Simulation summary

## CaBi2 (Cmcm)
DFT-PBEsol results
density of states within about 0.2 eV of the Fermi level: 0.379 states/eV per atom